With transition-state theory on rev-vdW-DF2//r2SCAN+rVV10, we obtain for the reaction O-H* + HfCpCl3 → O-HfCl3* + CpH (HfCpCl3 = trichloro(cyclopentadienyl)hafnium) at a full inhibitor layer of aniline (bound by aniline + OH* → C6H6N* + H2O; 4.2 per nm²) on a-HfO$_{2}$ (6.7 OH/nm²) (surface cell area 1.19 nm², p = 10 Pa) (remark: not checked against measurements; a surface atom is drawn up, over an unknown barrier; from a constrained structure, not a true saddle; one patch of a glass that a learned potential made; the inhibitors move aside, over an unknown barrier; with estimated vibrations) a log10 of the forward rate constant from the adsorbed state (s⁻¹) at 250 °C of -22.0.
Calculations on the reaction [C4H9S]* + Ru(EtCp)2 → EtCp* + [C4H9S]Ru(EtCp) (Ru(EtCp)2 = bis(ethylcyclopentadienyl)ruthenium) at a full inhibitor layer of butanethiol (bound by BuSH → C4H9S* + H*; 0.7 per nm²) on amorphous SiO$_{2}$ after drying, with exposed, strained Si and a free OH coverage of 1.4 per nm² (surface cell area 1.45 nm², p = 10 Pa) with transition-state theory on rev-vdW-DF2//r2SCAN+rVV10 (remark: not checked against measurements; from a constrained structure, not a true saddle; one patch of a glass that a learned potential made; the slab has a lower form; with estimated vibrations) yield a log10 of the forward rate constant from the adsorbed state (s⁻¹) at 250 °C of -17.0.